Simulation summary

Task: estimate the HSE06 result for Ba2MgB2S6(100) (C2/m) (14.9 Å film).
Answer: computed band gap E_g 2.58 eV

Q: What does r²SCAN+rVV10+SOC give for Ba2MgS2I2(100) (I4/mmm) (12.4 Å film)?
A: The E_vac − E_CBM is 2.25 eV.

Q: What does RS-DDH give for Sr substituting for Ba (10-fold site) in BaBS3 (P1) (1 in 6)?
A: The computed widest band gap in the vicinity of the Fermi level is 3.260 eV and the computed energy separation between the highest filled and lowest empty states is 3.260 eV.

Q: What does r²SCAN give for TaMo3 (Fm-3m)?
A: The average DOS within approximately ±0.2 eV of the Fermi level is 0.469 states/eV per atom and the mean carrier speed at the Fermi energy is 7.221 10⁵ m/s.

Q: What does HSE06 give for a neutral vacancy on the Ru sublattice (next to 6 Ru, 7 Si and 1 Ti) in TiRu6Si5 (C2/m) (36-atom cell)?
A: The average DOS within approximately ±0.4 eV of the Fermi level is 0.162 states/eV per atom.

Task: estimate the PBEsol result for neutral antisite Te on the Zn sublattice (next to 2 Se and 2 Te) in ordered ZnS0.25Se0.25Te0.5 (Pmm2) (32-atom cell, from the pure elements).
Answer: ΔE_f 3.23 eV

Task: estimate the r²SCAN+rVV10 result for SrHg3 (P63/mmc).
Answer: average DOS within approximately ±0.4 eV of the Fermi level 0.522 states/eV per atom

Task: estimate the HSE06 result for BaMgH4(110) (Cmcm) (11.8 Å film).
Answer: E_vac − E_CBM 0.79 eV